Calculated properties

Crystal  System  Functional  Remark  Result
HF2⁻-mediated Ga–N bond scission in the GaN model cluster Ga(OH)2(H2O)-NHGa(OH)2(H2O) in water  3 additional explicit water molecules, 1 M etchant, pathway in which the metal first binds the incoming group  r2SCAN-D4/SMD//B3LYP-D4  this method missed its lab check; the metal has fewer neighbors than in many solids, so may react far more easily than its film; the metal may hold too few waters; ωB97M-V's barriers on metals are below measured ones; forms with a further bridge, which can be much lower, were left out  Gibbs energy of activation at 25 °C taken as the largest increase from the reactants or any preceding minimum 55.8 kJ/mol; decadic logarithm of the Eyring–Polanyi rate per bond in s⁻¹ at 25 °C with etchant at 1 mol dm⁻³ 3.0
oxidative attack of aqueous H2O2, together with NH3, on the Ge–Si bond of the SiGe model cluster GeH3-SiH3  +3 explicit H2O, [etchant] = 1 mol/L, preassociated, alternative to the lowest path, single-step oxidation  ωB97M-V/SMD//B3LYP-D4  this method missed its lab check; ωB97M-V's barriers for Ge and SiGe are far above those from measured etch rates  Gibbs energy of activation at 25 °C taken as the largest increase from the reactants or any preceding minimum 88.0 kJ/mol
H3O⁺-assisted hydrolysis of GeH(OH)2–SiH3 (a cluster mimicking SiGe) at the Ge–Si bond in water  3 additional explicit water molecules, 1 M etchant, dissociative pathway  PBE0-D3(BJ)/SMD//B3LYP-D4  this method missed its lab check; probably too high, as the hydronium must stay beside the bond; ωB97M-V's barriers for Ge and SiGe are far above those from measured etch rates  Gibbs energy of activation at 25 °C taken as the largest increase from the reactants or any preceding minimum 197.9 kJ/mol; decadic logarithm of the Eyring–Polanyi rate per bond in s⁻¹ at 25 °C with etchant at 1 mol dm⁻³ -21.9
cleavage of the Al–N bond by aqueous F⁻ in the Al(NH2)2(NH3)-NHAl(NH2)2(NH3) cluster model of AlN  3 additional explicit water molecules, 1 M etchant, pathway in which the metal first binds the incoming group  LC-ωPBE-D3(BJ)/SMD//B3LYP-D4  this method missed its lab check; the metal has fewer neighbors than in many solids, so may react far more easily than its film; the metal may hold too few waters; ωB97M-V's barriers on metals are below measured ones; forms with a further bridge, which can be much lower, were left out  Gibbs energy of activation at 25 °C taken as the largest increase from the reactants or any preceding minimum 62.9 kJ/mol; decadic logarithm of the Eyring–Polanyi rate per bond in s⁻¹ at 25 °C with etchant at 1 mol dm⁻³ 1.8
reaction of NH2O⁻(aq) with the low-k SiOCH model cluster Si(OH)2F-CH3 that cleaves the Si–C bond  3 additional explicit H₂O, etchant at 1 mol L⁻¹, alternative pathway (associative) rather than the lowest found  ωB97M-V/SMD//B3LYP-D4  this method missed its lab check  Gibbs energy of activation at 25 °C taken as the largest increase from the reactants or any preceding minimum 152.7 kJ/mol
the aqueous cleavage of the In-O bond of In(OH)2(H2O)-OIn(OH)2(H2O) (a cluster model of In2O3) by NH3  3 further explicit waters, etchant at 1 mol/L, an alternative to the lowest path found, a path on which the metal first binds the new group  LC-ωPBE-D3(BJ)/SMD//B3LYP-D4  this method missed its lab check; the metal has fewer neighbors than in many solids, so may react far more easily than its film; the metal may hold too few waters; ωB97M-V's barriers on metals are below measured ones; forms with a further bridge, which can be much lower, were left out  Gibbs energy of activation at 25 °C taken as the largest increase from the reactants or any preceding minimum 46.0 kJ/mol
Si-H bond oxidation by HO2⁻ in water (Si cluster model Si(SiH3)3-H)  1 M etchant plus 4 more explicit water molecules, one-step oxidation channel, not the lowest channel identified  PBE0-D3(BJ)/SMD//B3LYP-D4  this method missed its lab check  Gibbs energy of activation at 25 °C taken as the largest increase from the reactants or any preceding minimum 84.8 kJ/mol
reaction of In(OH)2(H2O)-OGa(OH)2(H2O) with HCl in water breaking the In-O bond (cluster model of an In, Ga, Zn or Sn oxide such as IGZO or ITO)  3 additional explicit water molecules, 1 M preassociated etchant, incoming ligand binds to the metal first  ωB97M-V/SMD//B3LYP-D4  this method missed its lab check; the metal has fewer neighbors than in many solids, so may react far more easily than its film; the metal may hold too few waters; ωB97M-V's barriers on metals are below measured ones; forms with a further bridge, which can be much lower, were left out  Gibbs energy of activation at 25 °C taken as the largest increase from the reactants or any preceding minimum 36.9 kJ/mol; log10 of the reaction rate per bond in 1/s from the Eyring equation at 25 °C with the preassociated etchant complex at 1 M 6.3
the aqueous cleavage of the Ge-H bond of GeH2(GeH3)-H (a cluster model of germanium) by NH2O⁻  3 further explicit waters, etchant at 1 mol/L, associative path  r2SCAN-D4/SMD//B3LYP-D4  this method missed its lab check; ωB97M-V's barriers for Ge and SiGe are far above those from measured etch rates  Gibbs energy of activation at 25 °C taken as the largest increase from the reactants or any preceding minimum 121.1 kJ/mol; decadic logarithm of the Eyring–Polanyi rate per bond in s⁻¹ at 25 °C with etchant at 1 mol dm⁻³ -8.4
aqueous Ge-O scission with HF as the etching species (Ge(OH)3-OSiH3 cluster for SiGe oxide)  no explicit water beyond the model, etchant concentration 1 mol·L⁻¹, associative mechanism  DLPNO-CCSD(T)/CBS//B3LYP-D4 plus ωB97M-V/SMD solvation  this method missed its lab check  Gibbs energy of activation at 25 °C taken as the largest increase from the reactants or any preceding minimum 89.0 kJ/mol; decadic logarithm of the Eyring–Polanyi rate per bond in s⁻¹ at 25 °C with etchant at 1 mol dm⁻³ -2.8
aqueous cleavage of the Ge-Si bond of Ge(OH)-Si at a corner of a ten-atom cage cut from silicon and capped with H, as on a (111) face, with Si elsewhere (a cluster model of SiGe) by HF  3 additional explicit H₂O, etchant at 1 mol L⁻¹, alternative pathway (direct, no adduct) rather than the lowest found  r2SCAN-D4/SMD//B3LYP-D4  this method missed its lab check; rough, as a constrained structure stands in for a saddle; ωB97M-V's barriers for Ge and SiGe are far above those from measured etch rates  Gibbs energy of activation at 25 °C taken as the largest increase from the reactants or any preceding minimum 148.5 kJ/mol
SiF3-CH2F cluster (modelling a low-k film, as deposited or after a plasma) undergoing Si-C bond cleavage by F⁻ in water  3 additional explicit H₂O, etchant at 1 mol L⁻¹, alternative pathway (associative) rather than the lowest found  r2SCAN-D4/SMD//B3LYP-D4  this method missed its lab check; rough, as a constrained structure stands in for a saddle  Gibbs energy of activation at 25 °C taken as the largest increase from the reactants or any preceding minimum 112.8 kJ/mol
cleavage of the Mo–O bond by aqueous Cl⁻ in the MoO2(OH)-OMoO2OH cluster model of MoO3  pathway other than the lowest located, new ligand first coordinates at the metal center, 3 additional waters treated explicitly, 1 molar etchant  PBE0-D3(BJ)/SMD//B3LYP-D4  this method missed its lab check; the metal has fewer neighbors than in many solids, so may react far more easily than its film; the metal may hold too few waters; ωB97M-V's barriers on metals are below measured ones; forms with a further bridge, which can be much lower, were left out  Gibbs energy of activation at 25 °C taken as the largest increase from the reactants or any preceding minimum 36.5 kJ/mol
the aqueous cleavage of the Si-O bond of SiF3-OSi(OH)3 (a cluster model of SiO2) by OH⁻  4 further explicit waters, etchant at 1 mol/L, an alternative to the lowest path found, associative path  ωB97M-V/C-PCM//B3LYP-D4  this method missed its lab check; the vibrations don't confirm a saddle  Gibbs energy of activation at 25 °C taken as the largest increase from the reactants or any preceding minimum 67.6 kJ/mol
aqueous cleavage of the Si-H bond of Si-H on the dimer of a nine-atom cage cut from Si(100) and capped with H (a cluster model of silicon) by water (helped by NH3)  3 additional explicit H₂O, etchant at 1 mol L⁻¹, alternative pathway (associative) rather than the lowest found  r2SCAN-D4/SMD//B3LYP-D4  this method missed its lab check  Gibbs energy of activation at 25 °C taken as the largest increase from the reactants or any preceding minimum 97.1 kJ/mol
H3PO4 attack on a MoO2(OH)-OMoO2OH cluster representing MoO3 with Mo–O bond rupture in aqueous medium  pathway other than the lowest located, new ligand first coordinates at the metal center, 2 additional waters treated explicitly, 1 molar etchant  ωB97M-V/SMD//B3LYP-D4  this method missed its lab check; the metal has fewer neighbors than in many solids, so may react far more easily than its film; the metal may hold too few waters; ωB97M-V's barriers on metals are below measured ones; forms with a further bridge, which can be much lower, were left out  Gibbs energy of activation at 25 °C taken as the largest increase from the reactants or any preceding minimum 53.9 kJ/mol
HO2⁻-induced Si–N scission in Si(CH3)2(NH2)-NHSiH3 (a cluster mimicking SiCN) in aqueous medium via a pathway that preserves the reagent's O–O bond  3 additional explicit H₂O, etchant at 1 mol L⁻¹, alternative pathway (associative) rather than the lowest found  r2SCAN-D4/SMD//B3LYP-D4  this method missed its lab check; ωB97M-V's Si-N barriers are far below those from measured etch rates  Gibbs energy of activation at 25 °C taken as the largest increase from the reactants or any preceding minimum 71.9 kJ/mol
the aqueous cleavage of the Zn-Te bond of Zn(OH)(H2O)2-TeH (a cluster model of ZnTe) by HF  3 further explicit waters, etchant at 1 mol/L, a path on which the metal first binds the new group  PBE0-D3(BJ)/SMD//B3LYP-D4  this method missed its lab check; a structure keeps a stray imaginary mode; the metal has fewer neighbors than in many solids, so may react far more easily than its film; the metal may hold too few waters; ωB97M-V's barriers on metals are below measured ones  Gibbs energy of activation at 25 °C taken as the largest increase from the reactants or any preceding minimum 55.3 kJ/mol; decadic logarithm of the Eyring–Polanyi rate per bond in s⁻¹ at 25 °C with etchant at 1 mol dm⁻³ 3.1
aqueous-phase reaction of OH⁻ with SiH2F-SiH3 (Si cluster model) that breaks the Si-Si bond  3 additional explicit H₂O, etchant at 1 mol L⁻¹, associative reaction path  ωB97M-V/SMD//B3LYP-D4  this method missed its lab check; rough, as its top isn't a saddle  Gibbs energy of activation at 25 °C taken as the largest increase from the reactants or any preceding minimum 31.7 kJ/mol; decadic logarithm of the Eyring–Polanyi rate per bond in s⁻¹ at 25 °C with etchant at 1 mol dm⁻³ 7.2; base-10 logarithm of the second-order rate constant per bond in L/(mol·s) from the Eyring equation at 25 °C and infinite dilution 7.2
the aqueous cleavage of the Si-Si bond of SiH(SiH3)2-SiH3 (a cluster model of silicon) by HF2⁻  1 further explicit water, etchant at 1 mol/L, associative path  LC-ωPBE-D3(BJ)/SMD//B3LYP-D4  this method missed its lab check; rough, as its top isn't a saddle; with so few waters the barrier may be far off  Gibbs energy of activation at 25 °C taken as the largest increase from the reactants or any preceding minimum 140.0 kJ/mol; decadic logarithm of the Eyring–Polanyi rate per bond in s⁻¹ at 25 °C with etchant at 1 mol dm⁻³ -11.7
Si–C bond cleavage in the low-k organosilicate cluster model Si(OSiH3)(OH)2–CH3 by two HF molecules in aqueous solution  3 further explicit waters, etchant at 1 mol/L, its parts already together, a second alternative to the lowest path found, dissociative path  PBE0-D3(BJ)/SMD//B3LYP-D4  this method missed its lab check; rough, as a constrained structure stands in for a saddle  Gibbs energy of activation at 25 °C taken as the largest increase from the reactants or any preceding minimum 169.6 kJ/mol
hydrolysis of the Ge-Ge bond in Ge(GeH3)(OH)2-GeH3 (a cluster model of germanium) in aqueous solution  model with 2 extra explicit waters, reacting directly in pure water without forming an adduct  ωB97M-V/SMD//B3LYP-D4  this method missed its lab check; ωB97M-V's barriers for Ge and SiGe are far above those from measured etch rates  Gibbs energy of activation at 25 °C taken as the largest increase from the reactants or any preceding minimum 147.6 kJ/mol; lg(k/s⁻¹) per bond from Eyring theory in pure H2O at 25 °C -13.1
the aqueous cleavage of the Si-O bond of SiF-O at a bridgehead of the cage Si(OSiH2O)3SiH (a cluster model of SiO2) by H3PO4  3 further explicit waters, etchant at 1 mol/L, associative path  LC-ωPBE-D3(BJ)/SMD//B3LYP-D4  this method missed its lab check  Gibbs energy of activation at 25 °C taken as the largest increase from the reactants or any preceding minimum 58.7 kJ/mol; decadic logarithm of the Eyring–Polanyi rate per bond in s⁻¹ at 25 °C with etchant at 1 mol dm⁻³ 2.5
OH⁻/N(CH3)4⁺ attack on the Si–N bond of Si(OSiH3)3–NHSiH3 (SiON cluster model) in water  1 M pre-complexed etchant, +3 explicit H2O, associative route  ωB97M-V/C-PCM//B3LYP-D4  this method missed its lab check; ωB97M-V's Si-N barriers are far below those from measured etch rates  Gibbs energy of activation at 25 °C taken as the largest increase from the reactants or any preceding minimum 51.3 kJ/mol; log10 of the reaction rate per bond in 1/s from the Eyring equation at 25 °C with the preassociated etchant complex at 1 M 3.8